silicon (001)-2x1 passivated with hydrogen except at the sites involved, reaction Si3H8(g) → Si3H7* + H* (dissociative adsorption) at the two atoms of one dimer (bare Si and bare Si), slab area 2.36 nm² per cell
functional: r²SCAN+rVV10
zero-point correction to the activation barrier (from the adsorbed state): -0.01 eV
zero-point correction to the transition-state energy (relative to the separated reactants): 0.01 eV
zero-point correction to the adsorption energy before reaction: 0.03 eV
zero-point correction to the reaction energy (from the separated reactants to the product): 0.05 eV

a-SiO<sub>2</sub> surface, OH coverage 4.1 nm⁻², reaction O-H* + Si(nPr)(OMe)3 → O-Si(nPr)(OMe)2* + MeOH (first ligand exchange), periodic surface cell, 1.45 nm²
functional: r²SCAN+rVV10
remark: one patch of a glass that a learned potential made
zero-point correction to the activation barrier (from the adsorbed state): -0.04 eV
zero-point correction to the transition-state energy (relative to the separated reactants): -0.01 eV
zero-point correction to the adsorption energy before reaction: 0.03 eV
zero-point correction to the reaction energy (from the separated reactants to the separated products): -0.02 eV

H-passivated Si(001)-(2×1), reaction SiHCl(g) + H* → SiH2Cl* (insertion in a surface bond) at a surface Ge atom next to Ge, periodic surface cell, 2.36 nm²
functional: r²SCAN+rVV10
zero-point correction to the activation barrier (from the adsorbed state): -0.02 eV
zero-point correction to the transition-state energy (relative to the separated reactants): 0.04 eV
zero-point correction to the adsorption energy before reaction: 0.06 eV
zero-point correction to the reaction energy (from the separated reactants to the product): 0.11 eV